Computed values

## hafnium cobalt nickel silicide HfCoNiSi2 [#12], neutral point defect Co_Hf, 30 atoms per supercell
r2SCAN meta-GGA results
electronic DOS in a window of about ±0.4 eV centered on the Fermi energy: 0.489 states/eV per atom
spin polarization near the Fermi level: 5.89 %
total spin moment ms of the cell: 5.942 μB
largest atomic spin magnetic moment: 1.294 μB

## intermetallic Ca2Au2Pb [#127], point defect Cd_Pb, 1/6 substitution
GGA-PBE results
electronic DOS in a window of about ±0.4 eV centered on the Fermi energy: 0.414 states/eV per atom

## Hf2InC MAX phase [P63/mmc], B substituting for C, 25% B
GGA-PBE results
electronic DOS in a window of about ±0.4 eV centered on the Fermi energy: 0.351 states/eV per atom

## intermetallic CoNiCuAl3 [#5], point defect Pt_Ni, 1/4 substitution
r2SCAN meta-GGA results
electronic DOS in a window of about ±0.4 eV centered on the Fermi energy: 0.397 states/eV per atom

## zirconium molybdenum silicide Zr3Mo3Si2 [#155], point defect Zn_Si, biaxially strained by -2% in the (0001) plane ({111} in cubic notation), 12.5% replaced by zinc
GGA-PBEsol results
electronic DOS in a window of about ±0.4 eV centered on the Fermi energy: 0.981 states/eV per atom

## intermetallic CdZn5 [#187]
revTPSS results
electronic DOS in a window of about ±0.4 eV centered on the Fermi energy: 0.271 states/eV per atom

## AgCd [Pm-3m]
GGA-PBEsol results
electronic DOS in a window of about ±0.4 eV centered on the Fermi energy: 0.275 states/eV per atom

## intermetallic YAg2Au2In [#44]
GGA-PBEsol results
electronic DOS in a window of about ±0.4 eV centered on the Fermi energy: 0.175 states/eV per atom